Computed values

Compound, Space group, Case, Method, Remark, Result
amorphous SiO2 with an areal fluorine density of 4.1 atoms/nm², -, "etch step (*O)SiF3 + FNO(g) → *ONO + SiF4(g) (FNO breaking the last Si-O back bond; once the site has reacted with 2 HF), scission of the 1.60 Å bond at the Si with starting bonds Si-F 1.56, 1.57, 1.57 Å and Si-O 1.60 Å, in-plane cell area 1.45 nm²", HSE06-D3(BJ)//r2SCAN+rVV10 with a CCSD(T) cluster correction, "not checked against measurements; a better way to the gas may need less; one patch of a glass that a learned potential made; one site of one small amorphous model; the surface is metastable, as it has a lower form", desorption energy of the gas-phase product 0.16 eV
β-Ga2O3, -, "Ti_Ga defect, charge 0, spin 1/2, on the Ga site with 6 O at a mean 2.00 Å, about Cs symmetry, nucleus: Ga with 4 O at 1.83 to 1.86 Å, 3.45 Å from the atom with the most spin, mean of 2 alike", hybrid DFT (HSE06), "rough, as it's sensitive to the k-mesh; the isotropic part lacks core polarization", ⁶⁹Ga isotropic hyperfine coupling 8.66 MHz; Ga-69 dipolar hyperfine constant A_dip (A∥ = A_iso + 2A_dip) 0.58 MHz
amorphous Na2Si2O5, -, one Ar atom, transition-state theory on PBE0-D3(BJ) on r2SCAN+rVV10 geometries, not checked against measurements; a learned potential made the glass; uncertain by an order of magnitude or more; a real film may be far more permeable, common logarithm of the infinite-dilution permeability in mol m⁻¹ s⁻¹ Pa⁻¹ at T = 25 °C (median of 5 supercells) -42.5; common logarithm of the infinite-dilution permeability in mol m⁻¹ s⁻¹ Pa⁻¹ at T = 200 °C (median of 5 supercells) -31.9; common logarithm of the infinite-dilution permeability in mol m⁻¹ s⁻¹ Pa⁻¹ at T = 400 °C (median of 5 supercells) -26.6
amorphous GeS2, -, "one N2 molecule, at one cell's lowest site, centred 3.78 Å from the nearest atom of the undisturbed glass, closest contact N to S 3.28 Å", r2SCAN on r2SCAN+rVV10 geometries, not checked against measurements; a learned potential made the glass, incorporation energy relative to the isolated gas species (negative if bound) -0.10 eV
reaction hfac* → CF2C(O)CHC(CF3)O* + F* on Al/Cu-terminated θ-CuAl2(101), -, hfac: hexafluoroacetylacetonate, r2SCAN+rVV10//rev-vdW-DF2, not checked against measurements; the surface itself rearranges, ΔE_rxn (species adsorbed separately) -1.19 eV
Pca21-phase HfO2 doped with 3.12% La and 3.12% Y (cation-site basis) and containing 1.56% compensating O vacancies (O-site basis), -, "fully relaxed, one Hf30LaYO63 special quasirandom structure (SQS), single-domain, x_1 along the long axis and x_3 along P, with P referenced to fluorite", DFT (LDA), not checked against measurements, C44 91 GPa; C55 92 GPa; C66 127 GPa
single Ag atom adsorbed on the Ni(111) surface at a biaxial tensile strain of 1.5%, -, -, RPBE, not checked against measurements, "surface migration energy by the hopping mechanism, easiest direction 0.047 eV"
"H-covered Si0.5Ge0.5(100) surface (2×1, 1 H on each dimer atom)", -, "etch step (*Ge)2(*SiH)Ge• + C2F6(g) → (*Ge)2(*SiH)GeF + CF3(CF2)(g) (the dangling bond taking F from C2F6), 1.22 nm² slab model", transition-state theory on HSE06-D3(BJ)//r2SCAN+rVV10, this method missed its lab check on barriers; one random arrangement of the alloy; semilocal DFT tends to lower or remove radicals' barriers, "log10 of the elementary-step rate per free surface site in s⁻¹ from the gas at p = 1 Torr and T = 25 °C -20.4; log10 of the elementary-step rate per free surface site in s⁻¹ from the gas at p = 1 Torr and T = 250 °C -10.5; log10 of the elementary-step rate per free surface site in s⁻¹ from the gas at p = 1 Torr and T = 600 °C -5.0; log10 k (k in s⁻¹, reaction from the adsorbed state, 25 °C) -12.0; log10 k (k in s⁻¹, reaction from the adsorbed state, 250 °C) -1.2"
uncovered (111) face of iridium, -, "Co atom (in C2CoNO3; bonded to 2 C and N, and to 2 Ir of the surface) of reacted Co(CO)3(NO) (split into C2CoNO3 (on Ir) and CO (on Ir)), coverage = 0.98/nm2", RPBE ΔSCF on r2SCAN+rVV10 geometries, not checked against measurements; other products may be lower; less sure for a transition metal in a compound, work-function-corrected Co 2p3/2 binding-energy shift (φ of the adsorbate-free surface added) relative to Co coordinated by N and 3 C in the free Co(CO)3(NO) molecule -3.28 eV
Si-Si oxidation in SiH(SiH3)2-SiH3 (Si cluster model) by aqueous H2O2 + HCl, -, "microsolvated by 3 additional waters, 1 M etchant with its components preassociated, oxidation in a single step", r2SCAN-D4/SMD//B3LYP-D4, this method missed its lab check; the change with temperature is unreliable; another saddle is lower in this method, log10 of the Eyring rate constant per bond (s⁻¹) at 80 °C and 1 M preassociated etchant -2.9
interfacial Si dangling bond with two Si and one O neighbours at SiO2 on Si0.75Ge0.25(001) coherently strained to Si, -, "0.7 Å into the Si0.75Ge0.25 from interface 2, total charge +1, reaction: Si-H → H in one of that atom's back bonds", hybrid DFT (HSE06), one path at one site in one model; the end is hardly a minimum; this method missed its lab check, final-state energy relative to the neutral passivated site and a hole at the valence-band top of Si0.75Ge0.25 1.95 eV
added fluorine atom in amorphous W64B20N16, -, "single cell, highest saddle of the easiest percolating path, neighbours B 1.95, W 2.01, W 2.10 Å, no ZPE", PBEsol on rescaled r2SCAN geometries, "not checked against measurements; a site's energy may be too low, if the glass itself settled; a most stable site has a host atom moved to another place, and a lower one may have been missed; one hop may have a higher saddle; for H in metallic glasses such barriers are mostly above the measured ones; a learned potential made the glass", activation energy of the diffusion coefficient 3.80 eV
Zr, P63/mmc, "in shear on (0001) along [2-1-10], other stresses relaxed", DFT (r2SCAN), not checked against measurements, γ_eng at τ_peak 17.5 %
diamond cubic Si, Fd-3m, "As on Si's site next to interstitial F, net spin 0 μB at charge +2 and 1 μB at charge +1", DFT (r2SCAN), one charge is never the lowest (negative U); the pair isn't bound at some charges; such values missed their lab check, "Franck–Condon relaxation energy in charge state +2 after a vertical transition from charge state +1 0.17 eV; Huang–Rhys factor on the q = +2 potential energy surface, starting from the q = +1 structure 6.2; effective phonon energy ħΩ in charge state +2, along the +2/+1 configuration coordinate 27 meV; effective phonon energy ħΩ in charge state +1, along the +2/+1 configuration coordinate 17 meV; full width at half maximum of the emission band at 0 K for hole capture at charge +1 0.17 eV"
amorphous indium tin zinc oxide (In:Sn:Zn = 1:1:1 in atomic ratio) with interstitial hydrogen, -, "site-averaged, E_F at the CBM, relative to ½H2", hybrid DFT (HSE06), "a learned potential made the glass; not checked against measurements; some of its traps are shallow in r2SCAN, and may ionise in a larger cell", "defect formation energy, q = -1 0.79 eV"
alpha-Ge, -, "Ir_Ge defect, -1 charge state, lattice parameters fixed at experimental values", DFT (r2SCAN), such values missed their lab check; the ground state's spin is unsure; one k-point can split like atoms by about 0.3 eV, "initial-state Ge 2p core-level shift (CLS) in binding energy vs. pristine bulk, mean over 3 atoms 2.3 Å from the defect centre -0.47 eV; initial-state Ge 2p BE shift vs. pristine bulk (one atom, 2.4 Å from defect center) -0.97 eV; Ge 2p BE(defective) − BE(pristine), initial state only, 3-atom mean for the lower-valued of 2 kinds of site at 3.9 Å from the defect centre -0.31 eV; initial-state ΔE_B(Ge 2p) w.r.t. perfect crystal (avg. of 6 atoms at r = 3.9 Å from defect center, higher-valued of 2 site types at this r) -0.18 eV; initial-state Ge 2p core-level shift (CLS) in binding energy vs. pristine bulk, mean over 3 atoms 4.2 Å from the defect centre -0.39 eV"
wurtzite GaN, P63mc, "Mn_Ga-B_Ga associate, charge +2, spin 1, about Cs symmetry, nucleus: Ga with 4 N at 1.93 to 2.03 Å, 3.19 Å from the atom with the most spin, mean of 2 alike", DD-PBE0 on HSE06 geometries, the isotropic part lacks core polarization, ⁶⁹Ga isotropic hyperfine coupling 26.6 MHz; Ga-69 dipolar hyperfine constant A_dip (A∥ = A_iso + 2A_dip) 2.09 MHz
2H-MoTe2 (P63/mmc) with a substitutional Br_Te density of 2.6×10²⁰ cm⁻³ (1% of the Te sublattice), -, "bulk, supercell with neutral dopants, fixed undoped r2SCAN+rVV10 lattice, Wyckoff site symmetry m, spin-orbit coupling omitted", LAK on r2SCAN+rVV10 geometries, "not checked against measurements; another form is close in energy, and other methods may prefer it", "change in energy on doping of the lowest component of the split majority-spin conduction band edge -0.011 eV; spectral weight carried by the lowest component of the split majority-spin conduction band edge 82 %; shift of the second-lowest majority-spin component of the split CBM relative to the undoped CBM 0.069 eV; SW of the second-lowest conduction-band-edge sublevel, majority spin 12 %"
wurtzite AlN, P63mc, "B on Al's site next to Si on Al's site, charge 0, spin 1/2, about C1 symmetry, nucleus: B with 3 N at 1.59 Å and 1 Al at 2.46 Å, part of the defect and with the most spin", hybrid DFT (HSE06), -, e²qQ/h for ¹¹B 0.16 MHz; ∫(ρ↑ − ρ↓) dV over the atom's Voronoi cell 0.475 electrons; net s-electron spin within the atom's projector augmented-wave sphere 0.030 electrons; atomic p spin population ρ_p (PAW sphere) 0.235 electrons
amorphous Ga-Zn oxide (Ga:Zn = 5:1), -, "O atom (neighbours Ga at 1.79 Å (which has 3 O), Ga at 1.92 Å (5 O), Ga at 2.02 Å (5 O); 3.16 Å from the defect) at an O vacancy with one H 2.2 Å away (charge 0; as H on metal; the missing O was bonded to 2 Ga and 1 Zn; the metals nearest to the vacant site are Ga at 1.8 Å, Ga at 2.0 Å, Zn at 2.4 Å, Ga at 3.1 Å and Ga at 3.1 Å)", LAK on r2SCAN geometries, a learned potential made the glass; this form is never the stable one in HSE06, s-channel spin population in the atom's projector augmented-wave sphere 0.005 electrons; p-electron spin moment of the atom within its PAW sphere 0.082 electrons
"hydroxylated anatase TiO2(001), with 4.7 terminal OH per nm²", -, "reaction O-H* + SiH2Cl2 → O-SiH2Cl* + HCl (first ligand exchange), 1.28 nm² cell", ωB97M-V//r2SCAN+rVV10, not checked against measurements, "ΔE_rxn from the separated reactants to the separated products, at the most favourable site found -0.35 eV"
rhombohedral AlLaO3, -, Cl_i defect, hybrid DFT (HSE06), the guest may have taken a host atom's site, "d_min(Cl–Al), q = +2 2.22 Å; d_min(Cl–Al), q = +1 2.22 Å; d_min(Cl–Al), q = -1 2.21 Å"
bare α-Al2O3(1-102), -, "ordered monolayer of the thiol C6H6S (R-SH → RS* + H*, R = phenyl, H* on a surface anion), 2.74 molecules per nm², 2 per cell", BEEF-vdW on rev-vdW-DF2 geometries, this kind of calculation missed its lab check; such changes were mostly too negative, WF shift vs. uncoated substrate (flat-band vacuum-level step) 0.08 eV
4H-CSi, -, "Ti_Si-Cl_C associate, 4H polytype, charge -1, spin 1, on the quasi-cubic site of C and the quasi-cubic site of Si, about Cs symmetry, nucleus: Si with 4 C at 1.81 to 1.91 Å, 3.17 Å from the atom with the most spin, mean of 4 alike", PBEsol on HSE06 geometries, the isotropic part lacks core polarization, isotropic part of the ²⁹Si hyperfine tensor -10.9 MHz; anisotropic part b of the silicon-29 hyperfine interaction (where A∥ = a + 2b) -0.51 MHz